First-principles data

Within r2SCAN meta-GGA, dilute-limit O incorporation in ZrN₂ in I4/mcm is found to have an enthalpy of solution of O substituting for N of -1.93 eV, a N-site substitutional solution enthalpy of O at solute saturation of 1.66 eV and a volume change per O atom substituting for N of 0.0 Å³.